Simulation summary

Fe13Ga3 (Amm2) by SCAN → density of electronic states g(E) within roughly 0.4 eV on either side of the Fermi level 0.540 states/eV per atom, spin polarization near the Fermi level -37.52 %, maximum spin magnetic moment on a single atom 2.676 μB
Sn$_{4}$Zn$_{2}$S$_{3}$Se$_{3}$ (C2/m), on the lattice of Pb4Zn2S3Se3 by vdW-DF-cx → density of electronic states g(E) within roughly 0.4 eV on either side of the Fermi level 0.094 states/eV per atom
Ni$_{12}$AlP$_{3}$ (P4/mmm), at 6 GPa by DFT (PBEsol) → density of electronic states g(E) within roughly 0.4 eV on either side of the Fermi level 0.718 states/eV per atom
Pt$_{5}$Cu$_{7}$ (Cmmm), on the lattice of Ni5Cu7 by optB88-vdW → density of electronic states g(E) within roughly 0.4 eV on either side of the Fermi level 0.512 states/eV per atom
NbVO4 (Pmn21) by TM → density of electronic states g(E) within roughly 0.4 eV on either side of the Fermi level 0.478 states/eV per atom, spin polarization near the Fermi level 70.65 %, maximum spin magnetic moment on a single atom 1.721 μB
C6H14AuN4O12 (P-1) by BEEF-vdW → density of electronic states g(E) within roughly 0.4 eV on either side of the Fermi level 0.076 states/eV per atom
Zr$_{4}$TiVN$_{6}$ (Amm2) by DFT (PBEsol) → density of electronic states g(E) within roughly 0.4 eV on either side of the Fermi level 0.390 states/eV per atom
Mn$_{3}$FeCo$_{2}$Ni$_{6}$ (Pmm2), +1% biaxial strain in the (001) plane by DFT (PBEsol) → density of electronic states g(E) within roughly 0.4 eV on either side of the Fermi level 1.247 states/eV per atom, spin polarization near the Fermi level 14.08 %, maximum spin magnetic moment on a single atom 2.788 μB, strain energy 2.974 meV atom⁻¹, mean in-plane normal stress in the tension-positive convention 4.346 GPa
Mn$_{2}$IrCo$_{2}$PdAl$_{2}$ (P-4m2) by r2SCAN meta-GGA → density of electronic states g(E) within roughly 0.4 eV on either side of the Fermi level 0.362 states/eV per atom, spin polarization near the Fermi level 38.49 %, maximum spin magnetic moment on a single atom 3.459 μB
La$_{4}$Y$_{4}$SnGe$_{3}$O$_{2}$ (Amm2) by r2SCAN meta-GGA → density of electronic states g(E) within roughly 0.4 eV on either side of the Fermi level 0.746 states/eV per atom
TiCo$_{6}$Ge$_{6}$ (P6/mmm) by r2SCAN meta-GGA → density of electronic states g(E) within roughly 0.4 eV on either side of the Fermi level 0.632 states/eV per atom
WTiO$_{4}$ (I4$_{1}$md) by DFT (PBEsol) → density of electronic states g(E) within roughly 0.4 eV on either side of the Fermi level 0.511 states/eV per atom
Pt$_{2}$Al (Pnma), +1.5% biaxial strain in the (100) plane, other dimensions held by r2SCAN meta-GGA → density of electronic states g(E) within roughly 0.4 eV on either side of the Fermi level 0.357 states/eV per atom, strain energy 9.995 meV atom⁻¹, mean in-plane normal stress in the tension-positive convention 7.024 GPa
PtNi3S6 (R3) by DFT (PBEsol) → density of electronic states g(E) within roughly 0.4 eV on either side of the Fermi level 0.563 states/eV per atom
TaNb$_{5}$C$_{3}$Te$_{6}$ (Cm) by BEEF-vdW → density of electronic states g(E) within roughly 0.4 eV on either side of the Fermi level 0.374 states/eV per atom
LaCoNb2O7Br (P4/mmm) by r2SCAN meta-GGA → density of electronic states g(E) within roughly 0.4 eV on either side of the Fermi level 0.240 states/eV per atom, spin polarization near the Fermi level -96.45 %, maximum spin magnetic moment on a single atom 2.638 μB